Calculated properties

Interstitial As (As_i) diffusion in cubic diamond (C) (path: the lowest for long-range travel, charge +1) was studied in GGA-PBEsol (remark: a change of spin could lower the barrier), where its migration barrier equals 7.71 eV.
diffusion of the Al self-interstitial along the coincidence interface of CoAl(110) with Si-terminated 3C-SiC(111) (coincidence-site match of 8:11 surface cells, θ = 12.4°, SiC strain 3.1%, -3.3%) was studied in RPBE (remark: the same calculation in r2SCAN missed its lab check; an idealized interface; metastable, as the host can rebuild around the defect; the host has moments that may be an artifact; not relaxed in its magnetic state; the interface was relaxed in a higher electronic state), where its migration barrier E_m, [1-10] direction equals 1.55 eV.
Within optB86b-vdW on r²SCAN geometries, interstitial Co (Co_i) diffusion in Ti3SiC2 (No. 194) (remark: not checked against measurements) is found to have a migration barrier within the (001) plane of 0.30 eV, an upper bound on the 3D migration barrier of 5.59 eV and a highest saddle-point energy along the Co diffusion path relative to bulk Co of 0.84 eV.
Within r²SCAN, interstitial Ta (Ta_i) diffusion in TiN (No. 225) (remark: not checked against measurements; a lower path may be missing) is found to have a migration barrier in all three dimensions of 2.45 eV and a highest saddle-point energy along the Ta diffusion path relative to bulk Ta of 12.91 eV.